First-principles data

According to LAK on r2SCAN geometries, an O atom (bonded to 2 Ga and 1 Zn; 3.49 Å from the defect) at an O vacancy (charge +2; the missing O was bonded to 1 In and 2 Zn; nearest metals In at 2.2 Å, Zn at 2.4 Å, Zn at 2.5 Å, Ga at 2.7 Å and Ga at 2.8 Å) in amorphous InGaZnO4 (remark: such values missed their lab check; a learned potential made the glass) has a C_Q (e²qQ/h) of ¹⁷O of 5.94 MHz.